Simulation summary

Task: estimate the HSE06 result for aluminum arsenate in Cmmm, orthorhombic.
Answer: computed bandgap energy 3.67 eV

Task: estimate the HSE06 result for SrLaIr in P3m1, trigonal.
Answer: volume per atom 36.3 Å3/atom

Q: What does HSE06 give for zinc-blende cadmium oxide (at 3 GPa)?
A: The computed smallest valence-to-conduction band gap at the same k-point is 1.006 eV.
As measured, CdO (Fm-3m) at ambient pressure has a smallest direct gap of 2.3 eV (approximate).

Task: estimate the MGGAC result for Cs2PbMnBr6 in P-3m1, trigonal.
Answer: net magnetic moment μ 0.50 Bohr magnetons per atom

Task: estimate the LDA result for TiRu2Al3 in Pm, monoclinic.
Answer: DOS within ~0.2 eV of EF 0.421 states/eV per atom

Task: estimate the SCAN result for PbCdSSe in R3m (remark: doubtful: it includes the strain energy of another functional's geometry).
Answer: ΔHf -0.59 eV per atom

Q: What does PBEsol give for WNbSiN in Pmm2, orthorhombic?
A: The lowest optical-branch frequency at the BZ center (negative for an imaginary mode) is 106.0 1/cm, the electron-phonon coupling constant λ is 0.579 and the electron MFP at 300 K is 6.131 nm.

Task: estimate the AM05 result for Fe3GaSi2 in P6/mmm, hexagonal (biaxial ε∥ = -0.8%, (0001) plane).
Answer: DOS within ~0.4 eV of EF 0.523 states/eV per atom and largest local magnetic moment (spin contribution) 1.536 μ_B

Task: estimate the PBEsol result for TiV4W in F-43m, cubic (biaxial ε∥ = -2%, (001) plane).
Answer: lowest optical-branch frequency at the BZ center (negative for an imaginary mode) 154.1 1/cm

Task: estimate the r²SCAN result for TaNb2Sn3Se6 in P-62m, hexagonal (remark: doubtful: the k-mesh, or the interpolation on it, may be too coarse).
Answer: DOS within ~0.4 eV of EF 0.413 states/eV per atom and energy relative to the composition-weighted average of TaSnSe2 and NbSnSe2 in their P-6m2 forms -0.915 meV/atom

Task: estimate the PBEsol result for ordered AlP0.8Sb0.2 in I-4, tetragonal.
Answer: directionally averaged hole effective mass (harmonic mean) 0.328 m₀, G_VRH 41.52 GPa, E_VRH 105.9 GPa, C11 125.2 GPa and C12 50.45 GPa

Task: estimate the PET-MAD-S 1.6 (machine-learned potential) result for BeZnSe2 in Pmn21, orthorhombic.
Answer: volume per atom 19.8 Å3/atom